DFT results

When trigonal Cd4Pb2SeS5 in P3m1 is calculated with DFT (LDA), the cell volume per atom is 27.5 Å³/atom.